Simulation summary

excess Ir atom in non-crystalline ZrB2, relaxed from the largest voids, site-averaged by r²SCAN (remark: this method missed its lab check; a learned potential made the glass; some hops end in hardly any well; other atoms move most in some hops; single hops understate the barrier to diffusion) -> barrier of the easiest single hop 2.25 eV, solution energy at the easiest hop's saddle (against bulk Ir) 1.43 eV
excess Ag atom in non-crystalline Ta4N5, relaxed from the largest voids, site-averaged by RPBE on r2SCAN geometries (remark: the same calculation in r2SCAN missed its lab check; a learned potential made the glass; the glass settled further at some sites; some hops end in hardly any well; single hops understate the barrier to diffusion) -> barrier of the easiest single hop 2.04 eV, solution energy at the easiest hop's saddle (against bulk Ag) 3.48 eV
excess W atom in non-crystalline Ta50C25N25, relaxed from the largest voids, site-averaged by PBEsol on r2SCAN geometries (remark: the same calculation in r2SCAN missed its lab check; a learned potential made the glass; the glass settled further at some sites; single hops understate the barrier to diffusion) -> barrier of the easiest single hop 2.46 eV, solution energy at the easiest hop's saddle (against bulk W) 2.77 eV
excess Ir atom in non-crystalline TaC, relaxed from the largest voids, site-averaged by RPBE on r2SCAN geometries (remark: the same calculation in r2SCAN missed its lab check; a learned potential made the glass; the glass settled further at some sites; other atoms move most in some hops; single hops understate the barrier to diffusion) -> barrier of the easiest single hop 1.90 eV, solution energy at the easiest hop's saddle (against bulk Ir) 1.22 eV